{"formula": "Cu2 Ge2 Sc1 Y1", "sg": "P3m1", "xc": "LDA", "V/N [Å³ per atom]": 17}
{"formula": "Ti4ZnInO2", "sg": "P-6m2", "case": "+2.4% biaxial strain in the (10-10) plane", "xc": "r2SCAN", "V/N [Å³ per atom]": 14}
{"formula": "Nb1 Sn1 Ta1", "sg": "I4mm", "xc": "r²SCAN+SOC", "V/N [Å³ per atom]": 19}
{"formula": "In2AlGaSbAs3", "sg": "Cm", "xc": "HSE06", "V/N [Å³ per atom]": 27}
{"formula": "Ti6IrPd", "sg": "I4/mmm", "xc": "r²SCAN+SOC", "V/N [Å³ per atom]": 16}
{"formula": "Li7TaO6", "sg": "R3", "case": "-2.4% biaxial strain in the (0001) plane", "xc": "PBEsol", "V/N [Å³ per atom]": 9}
{"formula": "Al2 Sr1 Te4", "sg": "I422", "case": "-2.25% biaxial strain in the (001) plane", "xc": "r2SCAN", "V/N [Å³ per atom]": 33}
{"formula": "ScAlN2", "sg": "C2/m", "xc": "PBEsol", "V/N [Å³ per atom]": 10}